Calculated properties

phenacite-type Ge3N4 was studied in HSE06+D3(BJ), where its calculated bandgap energy equals 3.52 eV.
ordered Ge0.5Si2.5N4 (space group I-4) (under biaxial strain of +1.6% in the (001) plane, other dimensions fixed) was studied in GFN1-xTB (tight binding), where its calculated bandgap energy equals 3.33 eV.